Computed values

Compound; Theory; Remark; Dissociation energy (T = 0 K) [eV]
gas-phase dissociation SnCl(OEt)⁺ → SnCl⁺ + OEt; ωB97M-V//ωB97X-D3(BJ); "not checked against measurements; a structure keeps a stray imaginary mode"; 1.36
Au⁺ production from gas-phase AuI⁺ by loss of atomic iodine; ωB97M-V//ωB97X-D3(BJ); "not checked against measurements; includes a large, rough spin-orbit shift"; 2.23
the gas-phase dissociation AlBr3(PMe3)⁻ → AlBr2(PMe3)⁻ + Br; ωB97M-V//ωB97X-D3(BJ); not checked against measurements; 3.00
gas-phase dissociation SeCl(OiPr)⁻ → SeCl + OiPr⁻; ωB97M-V//ωB97X-D3(BJ); not checked against measurements; 2.32
unimolecular gas-phase decomposition of the rearranged RhHCl2 monocation to RhCl2 + H⁺; ωB97M-V//ωB97X-D3(BJ); not checked against measurements; 6.92
loss of CO from gas-phase Fe(CO)5⁺ to form Fe(CO)4⁺; ωB97M-V//ωB97X-D3(BJ); "not checked against measurements; far from the other functionals; the double hybrid and the other functionals disagree; may be wrong, to judge by measurements; a ground state's spin is unsure"; 0.99
dissociation of CrOCl3⁻ into CrCl3⁻ and O in the gas phase; ωB97M-V//ωB97X-D3(BJ); "not checked against measurements; unsure, as CCSD(T) disagrees"; 4.31
gas-phase fragmentation of SiH3⁺ to H⁺ and neutral SiH2; ωB97M-V//ωB97X-D3(BJ); not checked against measurements; 8.29
reaction LuS⁺(g) → Lu(g) + S⁺(g); ωB97M-V//ωB97X-D3(BJ); "not checked against measurements; includes a large, rough spin-orbit shift; an atom's spin-orbit lowering may be too small"; 8.50
reaction SeF⁺(g) → Se(g) + F⁺(g); ωB97M-V//ωB97X-D3(BJ); not checked against measurements; 11.07
gas-phase dissociation Si(OMe)2(OiPr)⁻ → Si(OMe)2 + OiPr⁻; ωB97M-V//ωB97X-D3(BJ); not checked against measurements; 2.55
gas-phase dissociation MoO2(OiPr)⁻ → MoO(OiPr)⁻ + O; ωB97M-V//ωB97X-D3(BJ); not checked against measurements; 7.05
the gas-phase dissociation IrHF2⁺ → IrHF + F⁺; ωB97M-V//ωB97X-D3(BJ); "not checked against measurements; a ground state's spin is unsure"; 11.70
Fe(C2H4)(CO)3⁺ → CO⁺ + Fe(C2H4)(CO)2 (gas phase); ωB97M-V//ωB97X-D3(BJ); "not checked against measurements; far from the other functionals; a ground state's spin is unsure"; 8.72
gas-phase dissociation MoO2EtCl⁻ → MoO2Et⁻ (rearranged) + Cl; ωB97M-V//ωB97X-D3(BJ); not checked against measurements; 3.76
gas-phase dissociation SnH2(iPr)⁻ → SnH2 + iPr⁻; ωB97M-V//ωB97X-D3(BJ); not checked against measurements; 3.46